First-principles data

Crystal  Case  Functional  Remark  Segregation energy relative to a substitutional site in bulk NiSi (negative = favorable segregation) [eV]
Cu substituting for Si at the (101) twin boundary in MnP-type NiSi  substituting on the most open Si site, one solute atom per 1.01 nm²  r²SCAN  not checked against measurements  0.09